Simulation summary

Calculations on the ligand transfer F* + Hhfac → hfac* + HF, which hands hfac to a top Al atom (originally bonded to 6 F) on α-AlF3(01-12) at its sixfold site (1.92 nm² cell) with ωB97M-V//r2SCAN+rVV10 (remark: not checked against measurements) yield a ΔE of the deepest bound state found vs. the separated reactants of -2.56 eV and a ΔE_reaction, most strongly bound state found to noninteracting products of 1.52 eV.
Calculations on the ligand transfer F* + NbCl5 → Cl* + NbFCl4, which hands Cl to a top La atom (originally bonded to 9 F) on LaF₃(0001) surface (lateral cell area of 1.33 nm²) with rev-vdW-DF2//r2SCAN+rVV10 (remark: not checked against measurements) yield a ΔE of the deepest bound state found vs. the separated reactants of -1.84 eV and a ΔE_reaction, most strongly bound state found to noninteracting products of 1.52 eV.